DFT results

With revTPSS, we obtain for Sc2Te3 in P21/m a calculated E<sub>g</sub> of 0.31 eV.

With HSE03, we obtain for YCuPb in P6<sub>3</sub>mc, No. 186 a calculated E<sub>g</sub> of 0.00 eV.

Calculations on ordered In<sub>0.6</sub>Al<sub>0.4</sub>Sb in I-4m2, No. 119 with r²SCAN yield a calculated E<sub>g</sub> of 0.69 eV.

Calculations on V<sub>2</sub>MoSi(110) surface in Ama2, No. 40 (film thickness 9.6 Å) with r2SCAN+D3(BJ) yield a calculated E<sub>g</sub> of 0.00 eV.

Calculations on disodium peroxide(11-20) surface in P6<sub>3</sub>/mmc, No. 194 (film thickness 3.7 Å) with r2SCAN+D4 yield a calculated E<sub>g</sub> of 1.74 eV.

With HSE, we obtain for LaScZn<sub>8</sub>Ga<sub>4</sub> in C2/m, No. 12 a calculated E<sub>g</sub> of 0.00 eV.

Calculations on Cs<sub>2</sub>ScAgF<sub>6</sub>(110) surface in Fm-3m, No. 225 (film thickness 6.3 Å) with r2SCAN+rVV10 yield a calculated E<sub>g</sub> of 3.69 eV.

Calculations on yttrium titanium oxysulfide(101) surface in I4/mmm, No. 139 (film thickness 3.7 Å) with GGA-PBEsol yield a calculated E<sub>g</sub> of 1.76 eV. Measurements on bulk Y2Ti2O5S2 (I4/mmm) find a band gap of 1.9 eV.

With PBEsol+DMFT, we obtain for IrNi<sub>3</sub>Pd<sub>2</sub> in Amm2, No. 38 a calculated E<sub>g</sub> of 0.00 eV.

With LDA, we obtain for Ba<sub>2</sub>Mg<sub>2</sub>AsPO in Cmcm, No. 63 a calculated E<sub>g</sub> of 0.26 eV.

Calculations on Sc<sub>3</sub>Ru<sub>2</sub>Co(101) surface in P4/mmm, No. 123 (film thickness 11.9 Å) with r²SCAN yield a calculated E<sub>g</sub> of 0.00 eV.

Calculations on MgCd<sub>2</sub>Zn<sub>3</sub>O<sub>6</sub> in P31m, No. 157 with HSE yield a calculated E<sub>g</sub> of 2.26 eV.

Calculations on ordered Cu<sub>3</sub>VS<sub>2</sub>Te<sub>1.5</sub>Se<sub>0.5</sub> in Cm, No. 8 with HSE yield a calculated E<sub>g</sub> of 1.39 eV.

With PBEsol+DMFT, we obtain for Co<sub>2</sub>Ni(100) surface in I4/mmm, No. 139 (film thickness 6.1 Å) a calculated E<sub>g</sub> of 0.00 eV.

With HSE, we obtain for Mg<sub>2</sub>Cd<sub>4</sub>S<sub>4</sub>TeSe in Cm, No. 8 a calculated E<sub>g</sub> of 1.38 eV.

Calculations on C54 titanium disilicide(110) surface in Fddd, No. 70 (film thickness 8.2 Å) with HSE yield a calculated E<sub>g</sub> of 0.00 eV. Measurements on bulk TiSi2 (face-centred orthorhombic, Fddd) find a band gap of 0 eV (a metal, no gap).